Calculated properties

According to DFT (PBEsol), Lu₄CoSn₈ in Pmm2, orthorhombic (ε_biax = +1% in the (001) plane, all other strains zero) has a calculated VBM–CBM gap of 0.00 eV.
At the DFT (LDA) level, Ni₃Cu₃Al₂ in Pmm2, orthorhombic shows a calculated VBM–CBM gap of 0.00 eV.